At the DFT-r2SCAN level, an In atom (bonded to 6 O; 3.37 Å from the defect) at interstitial H (charge -1; as H on metal; nearest metals Zn at 1.7 Å, In at 1.8 Å, Zn at 3.0 Å, In at 3.2 Å and In at 3.3 Å) in a-InZnO (In:Zn = 2:1) (remark: such values missed their lab check, which had only other elements; a learned potential made the glass; usually not the lowest form at this charge) shows a ¹¹⁵In quadrupolar coupling constant C_Q of 199 MHz and a quadrupolar asymmetry parameter ηQ of 0.70.
According to DFT-r2SCAN, an In atom (bonded to 5 O at 2.06 to 2.27 Å) in low-density amorphous InGaZnO₄ (5.24 g/cm³) (pristine structure from quench run 4) (remark: such values missed their lab check, which had only other elements; a learned potential made the glass) has a ¹¹⁵In quadrupolar coupling constant C_Q of -229 MHz and a quadrupolar asymmetry parameter ηQ of 0.12.
According to HSE06 on r²SCAN geometries, an In atom (bonded to 5 O; 2.82 Å from the defect) at an O vacancy (charge +2; the missing O was bonded to 3 In and 1 Zn; nearest metals Zn at 1.7 Å, In at 2.6 Å, In at 2.7 Å, In at 2.8 Å and Zn at 3.2 Å) in a-InZnO (In:Zn = 1:3) (remark: such values missed their lab check, which had only other elements; a learned potential made the glass; includes a lasting rearrangement of the glass) has a ¹¹⁵In quadrupolar coupling constant C_Q of 268 MHz.
At the LAK on r²SCAN geometries level, an In atom (bonded to 6 O at 2.06 to 2.38 Å) in amorphous 10:1:1 indium-gallium-zinc oxide (pristine structure from quench run 1) (remark: such values missed their lab check, which had only other elements; a learned potential made the glass) shows a ¹¹⁵In quadrupolar coupling constant C_Q of 231 MHz.
According to HSE06 on r²SCAN geometries, an In atom (neighbours O at 2.10, 2.23, 2.24, 2.30 and 2.35 Å; H at 1.85 Å; nearest metal In at 3.12 Å; 1.85 Å from the defect) at an O vacancy holding one H (charge +1; as H on metal; the missing O was bonded to 3 In and 1 Zn; nearest metals In at 2.0 Å, In at 2.4 Å, In at 2.5 Å, Zn at 2.9 Å and In at 3.4 Å) in amorphous 5:1:3 indium-gallium-zinc oxide (remark: such values missed their lab check, which had only other elements; a learned potential made the glass; the structure isn't a minimum in HSE06) has a ¹¹⁵In quadrupolar coupling constant C_Q of -278 MHz and a quadrupolar asymmetry parameter ηQ of 0.34.
According to DFT-r2SCAN, an In atom (neighbours O at 2.07, 2.09, 2.10 and 2.23 Å; H at 1.95 Å; nearest metal In at 3.11 Å; 1.95 Å from the defect) at interstitial H (charge -1; as H on metal; nearest metals In at 2.0 Å, In at 2.0 Å, Zn at 2.8 Å, In at 2.9 Å and In at 3.8 Å) in amorphous In-Zn oxide (In:Zn = 1:1) (remark: such values missed their lab check, which had only other elements; a learned potential made the glass; usually not the lowest form at this charge) has a ¹¹⁵In quadrupolar coupling constant C_Q of -154 MHz and a quadrupolar asymmetry parameter ηQ of 0.69.
At the DFT-r2SCAN level, an In atom (bonded to 5 O at 2.06 to 2.45 Å) in amorphous In-Ga oxide (In:Ga = 2:1) (defect-free, quenched sample 1) (remark: such values missed their lab check, which had only other elements; a learned potential made the glass) shows a ¹¹⁵In quadrupolar coupling constant C_Q of 264 MHz and a quadrupolar asymmetry parameter ηQ of 0.14.
According to r²SCAN with semicore states, an In atom (bonded to 6 O at 2.07 to 2.47 Å) in non-crystalline In₂O₃ (pristine structure from quench run 4) (remark: such values missed their lab check, which had only other elements; a learned potential made the glass) has a ¹¹⁵In quadrupolar coupling constant C_Q of -309 MHz.
According to HSE06 on r²SCAN geometries, an In atom (bonded to 5 O at 2.13 to 2.30 Å) in amorphous In-Zn oxide (In:Zn = 1:5) (defect-free, quenched sample 2) (remark: such values missed their lab check, which had only other elements; a learned potential made the glass) has a ¹¹⁵In quadrupolar coupling constant C_Q of 248 MHz.
At the LAK on r²SCAN geometries level, an In atom (bonded to 6 O at 2.05 to 2.39 Å) in amorphous 1:2:1 indium-gallium-zinc oxide (pristine structure from quench run 3) (remark: such values missed their lab check, which had only other elements; a learned potential made the glass) shows a ¹¹⁵In quadrupolar coupling constant C_Q of -289 MHz.
According to DFT-r2SCAN, an In atom (bonded to 5 O; to 4 O without the defect; 2.53 Å from the defect) at interstitial H (charge -1; as a hydroxyl; nearest metals In at 2.5 Å, In at 2.7 Å, Zn at 2.7 Å, In at 2.8 Å and Ga at 3.0 Å) in amorphous 2:1:1 indium-gallium-zinc oxide (remark: such values missed their lab check, which had only other elements; a learned potential made the glass; metals trap two of the electrons, and in HSE06 such forms are almost never as stable as charge +1; includes a lasting rearrangement of the glass) has a ¹¹⁵In quadrupolar coupling constant C_Q of 141 MHz and a quadrupolar asymmetry parameter ηQ of 0.49.
At the LAK on r²SCAN geometries level, an In atom (bonded to 6 O; 2.85 Å from the defect) at interstitial H (charge -1; as a hydroxyl; nearest metals In at 2.4 Å, Zn at 2.5 Å, In at 2.5 Å, In at 2.8 Å and In at 2.9 Å) in amorphous 4:1:1 indium-gallium-zinc oxide (remark: such values missed their lab check, which had only other elements; a learned potential made the glass; metals trap two of the electrons, and in HSE06 such forms are almost never as stable as charge +1; includes a lasting rearrangement of the glass) shows a ¹¹⁵In quadrupolar coupling constant C_Q of -254 MHz.